First-principles data

1L-Ga$_2$Se$_3$ (α-In$_2$Se$_3$ type) (with +4% strain applied biaxially, polarization flipped uniformly at constant lattice parameters) was studied in DFT-r2SCAN (remark: not checked against measurements; rough), where its barrier out of a deeper well on the path equals 77 meV per 5-atom cell.